the Σ53 (6-41)[11-2] symmetric tilt grain boundary in rock-salt TiN | LAK + Landauer transport (remark: the same calculation in r2SCAN missed its lab check on pure metals' clean boundaries) | specific resistance: 0.988 fΩ m² | mean electron reflection probability: 55.5 % | Landauer conductance per area: 0.5613 ×10¹⁵ S/m²
an extra Ta atom in amorphous Ru50Ta50, relaxed from the largest voids, mean over sites | PBEsol on r2SCAN geometries (remark: the same calculation in r2SCAN missed its lab check; a learned potential made the glass; single hops understate the barrier to diffusion) | barrier of the easiest single hop: 1.29 eV
(101) face of α-cristobalite (SiO₂) bearing 4.9 single silanol groups per square nanometer, butanethiol adsorbed, surface cell area 1.63 nm² | HSE06-D3(BJ)//r2SCAN+rVV10 (remark: not checked against measurements) | molecular adsorption energy (negative if bound): -0.77 eV
cubic MgO (space group Fm3̄m, no. 225), N_O center, charge +1, spin 1, about D3d symmetry, nucleus: O with 6 Mg at 2.10 to 2.15 Å, 2.92 Å from the atom with the most spin, mean of 6 alike | HSE06 hybrid DFT | principal ¹⁷O hyperfine value (smallest in size): 0.83 MHz | principal ¹⁷O hyperfine value (middle in size): 0.86 MHz | principal ¹⁷O hyperfine value (largest in size): -13.9 MHz | core-polarization part of the isotropic ¹⁷O hyperfine coupling: 3.90 MHz
+2 charge state of the peroxide created when holes self-trap in amorphous InGaZnO₄ with its density lowered to 5.53 g/cm³, within a few Å of a VBM O site, initial bond lengths: O–Ga 1.83 Å, O–Zn 1.90 and 1.91 Å | r2SCAN meta-GGA (remark: a learned potential made the glass; not checked against measurements, and a related check on crystals missed; one site in one model; the holes would rather be in the valence band) | transition level below conduction band (+2/0): 1.79 eV | transition level above valence band (+2/0): -0.27 eV
cubic Mo (space group Im3̄m, no. 229), isolated 1.1 nm thick (100) slab, 7 atomic layers thick, [001] transport direction, T = 300 K | PBEsol + non-self-consistent spin-orbit coupling on rescaled r2SCAN geometries (remark: not checked against measurements; functionals differ widely on its moments) | ballistic conductance per width (Fermi level shifted by -0.2 eV): 10.2 G₀/nm | ballistic conductance per width (Fermi level shifted by -0.1 eV): 12.9 G₀/nm | ballistic conductance per width (Fermi level shifted by +0.1 eV): 14.1 G₀/nm | ballistic conductance per width (Fermi level shifted by +0.2 eV): 14.1 G₀/nm
gaseous Pt(iPrCp)2 | PBE0-D3(BJ) | dipole moment: 0.42 D | HOMO energy: -5.09 eV | theoretical HOMO-LUMO gap: 3.53 eV | zero-point energy: 881.5 kJ/mol | standard entropy at 298 K: 568 J/(mol K) | harmonic wavenumber of the strongest infrared band: 3125 cm-1
O on N's site in free-standing monolayer h-BN | r2SCAN+rVV10 + spin-orbit coupling (remark: such values missed their lab check) | transition level above valence band (+1/0): 3.36 eV | transition level relative to the vacuum level (+1/0): -2.68 eV
Ge-site-doped SiGe (F-43m) with 3.7×10²⁰ In atoms per cm³ (1.56% of that sublattice), ordered alloy, periodically repeated neutral dopants, lattice constants fixed at the undoped r2SCAN values, no SOC | r2SCAN meta-GGA (remark: not checked against measurements) | energy of the conduction valley at L relative to the band edge (undoped host): 0.421 eV | change on doping in the energy of the conduction valley at L relative to the band edge: -0.003 eV
amorphous Si₃N₄ with NH₂ and NH (rearranged configuration), one impact of a neutral 25 eV Ar atom, incident along the normal, on a line that passes 1.32 Å from N 3.1 Å below the top and 1.86 Å from N 2.8 Å below the top, slab at 0 K, depths below the host's highest atom, negative above it | r2SCAN molecular dynamics (remark: one trajectory, not a mean; a learned potential made the glass) | depth of the projectile (at 35.3 fs): 2.41 Å | depth of the projectile (at 53.1 fs): 2.43 Å | depth of the projectile (at 82.7 fs): 1.64 Å | depth of the projectile (at 112.5 fs): 0.78 Å | depth of the projectile (at 143.8 fs): -0.21 Å | depth of the projectile (at 175 fs): -1.27 Å
free-standing (1̄11) slab of monoclinic (P21/c) ZrO₂ with 5 cation layers, under -1.5% biaxial strain, clean surfaces | r2SCAN+rVV10 (remark: not checked against measurements) | mean cation Bader charge in cation layer 1 (counted from the surface, mean of both faces): 2.63 e | mean cation Bader charge in cation layer 2 (counted from the surface, mean of both faces): 2.67 e | mean cation Bader charge in cation layer 3 (counted from the surface, mean of both faces): 2.67 e
CHCC(CH)CHC on Ru(101̄5) | RPBE//rev-vdW-DF2 (remark: the same calculation in rev-vdW-DF2 missed its lab check) | formation energy (against CH4(g) and H2(g)): 8.13 eV